Calculated properties

## SnGe in Fmmm, Zn substituting for Ge, under +3% of biaxial strain in the (001) plane, 4.17% Zn
DFT-PBE results
density of states within about 0.4 eV of the Fermi level: 0.503 states/eV per atom

## NbW2Mo2 in Cm, (010) surface, 9.0 Å film
DFT-PBE results
surface energy: 2.91 J/m2

## S3 Se1 W2 in Cm, 2D form, 1 layer thick
DFT-r2SCAN results
remark: doubtful: it includes the strain energy of another functional's geometry
formation energy: -0.85 eV/atom

## Co2 Rh1 Ru1 (110) in P4/mmm, 3.7 Å thick
DFT-PBE results
mean distance to the nearest neighbour: 2.457 Å
distance between the film's outermost nuclei: 1.971 Å
shortest distance between two atoms: 2.443 Å

## MoSSe in Cm, sheet, 3 layers
PET-OMat-S+D3(BJ) (machine-learned potential) results
cleavage energy: 0.54 J/m2

## LaYAl2O6 in P4/mmm
MACE-MPA-0+D3(BJ) (machine-learned potential) results
energy of mixing from LaAlO3 and YAlO3 in the Pm-3m structure: 3.234 meV/atom

## GeSi2C2Sn in Cm
DFT-PBE results
volume: 15.7 Å³/atom

## Ni2 Ti1 W1 in P4/mmm
DFT-PBEsol results
density of states within about 0.2 eV of the Fermi level: 0.923 states/eV per atom
mean Fermi velocity: 2.973 10⁵ m/s
largest spin moment on one atom: 0.000 μB